DFT results

Task: estimate the HSE06+D3(BJ) result for HfSe2 (P63/mmc).
Answer: formation energy from the elements -1.35 eV per atom